[HSE06 + one-dimensional multiphonon theory] ordered Hf0.5Zr0.5O2 (Pc), Mg–H complex (Mg(Hf)–H(i)), net magnetization 1 μB (q = +2), 0 μB (q = +1), metastable geometry for q = +1 (remark: the host also self-traps holes; such values missed their lab check badly, and real capture can be far faster): σ_p(T = 300 K) for direct multiphonon capture of a hole at a defect of charge +1 = 7.3e-18 cm², σ_p(T = 150 K) for direct multiphonon capture of a hole at a defect of charge +1 = 5.8e-19 cm², σ_p(T = 450 K) for direct multiphonon capture of a hole at a defect of charge +1 = 2.5e-17 cm², hole capture coefficient C_p at 300 K by direct multiphonon capture, initial charge state +1 = 5.4e-11 cm³/s, activation energy of the hole capture cross section near 300 K for charge state +1 = 0.09 eV
[TASK on r2SCAN+rVV10 geometries] a shorted capacitor of tetragonal (P4mm) BaTiO3 (001) between Pt(001) electrodes, 25 cation planes thick, ending in BaO, fcc Pt strained to fit the film, abrupt single-domain model (remark: not checked against measurements): E_⊥ in the film (normal to the film plane, negative if opposing P) = 1.1 MV/cm
[HSE06 ΔSCF on r2SCAN+rVV10 geometries] hydroxylated wurtzite ZnO(10-10) bearing terminal OH, bridging OH and H2O at 3.0, 3.0 and 3.0 per nm² respectively, Al atom (in C4H10AlO; bonded to O and C, and to 2 O of the surface) of the adsorbed product of the step O-H* + AlMe2(OiPr) → O-AlMe(OiPr)* + CH4, surface concentration Γ = 0.75 nm⁻² (remark: not checked against measurements; the product may have lower forms): Al 2p3/2 binding energy shift vs. gaseous dimethylaluminum isopropoxide (reference Al bonded to O and 2 C) = -1.19 eV
[LAK on r2SCAN geometries] amorphous indium zinc oxide with an atomic In:Zn ratio of 5:1, Zn atom (bonded to 3 O; to 4 O without the defect; 1.93 Å from the defect) at an O vacancy with one H 2.8 Å away (charge -1; as H on metal; the missing O was bonded to 2 In and 1 Zn; the metals nearest to the vacant site are In at 1.8 Å, Zn at 1.9 Å, In at 2.5 Å, Zn at 2.7 Å and In at 3.6 Å) (remark: such values missed their lab check; a learned potential made the glass; it may ionize in a larger cell; metals trap two of the electrons, and in HSE06 such forms are almost never as stable as charge +1): ⁶⁷Zn quadrupolar coupling constant C_Q = 9.0 MHz